Simulation summary

Formula, Symmetry, Functional, Remark, Result
Al2AsBi, "I-42d, tetragonal", HSE06+D3, -, calculated smallest direct gap 1.49 eV; ρ 5.42 g/cm3; E_hull (compound itself excluded from the hull) 64 meV/atom
Ca6GaN5, P63/mcm, r2SCAN+rVV10, -, Wulff shape elongation 1; particle flatness (Wulff model) 1.135; weighted surface energy of the Wulff shape 0.97 J m⁻²; energy of formation of a 5 nm nanocrystal -0.883 eV/atom; sphericity of the Wulff shape 0.90
ordered Hg0.5Cd0.25Zn0.25S, "I-42m, tetragonal", r2SCAN, -, ε_elec from r2SCAN 7.19
ordered K0.5Na1.5Al2S3, "C2/m, monoclinic", evGW0 from r2SCAN, -, minimum direct band gap (evGW0) 4.30 eV
Ga2Mg3Se6, "R3, rhombohedral", G0W0@r2SCAN (with r2SCAN's spin-orbit coupling added), -, "calculated minimum direct band gap (G0W0+SOC) 3.00 eV; calculated Eg,dir − Eg (G0W0+SOC) 0.00 eV"
Al3Hf5N(10-10) surface, "P63/mcm, hexagonal", r2SCAN, -, surface formation energy 1.91 J m⁻²
Ag4Ir3MnO32S8, "P-1, triclinic", r2SCANh, -, volume per atom 12.7 Å³/atom
S2SeZn3(1 0 1) surface, "Cc, monoclinic", r2SCAN, -, surface formation energy 0.50 J m⁻²
Rh7Ir3, C2/m, PBEsol, -, magnetization M 0.00 μB per atom
N3SrW, "P21/c, monoclinic", HSE06, -, calculated smallest direct gap 2.01 eV; calculated SOC-corrected band gap 1.71 eV
ullmannite-type NiSbSe, -, r2SCAN, -, ρ 7.59 g/cm3; E_hull (compound itself excluded from the hull) -15 meV/atom; cohesive energy (E_coh) 3.55 eV/atom; DOS(EF) 0.46 per eV per atom
InRa2Se5Tm, "Cmc21, orthorhombic", HSE06, 4f levels left out, calculated smallest direct gap 2.05 eV